First-principles data

bare Ge(100), with buckled dimers (p(2×2)), surface Ge atom (bonded to 3 Ge, and to Cl of the adsorbate; 0.5 Å below the adsorbate-free surface's top heavy atom) beside the adsorbed product of the step SiCl3* → SiCl2* + Cl* (earlier: Si2Cl6 dissociates at its bond to SiCl3; SiCl3 = trichlorosilyl), coverage 0.78 per nm² by r2SCAN+rVV10 (remark: the product may have lower forms) -> shortest bond length Ge-Ge 2.44 Å, longest bond length Ge-Ge 2.51 Å, bond length Ge-Cl (to the adsorbate) 2.19 Å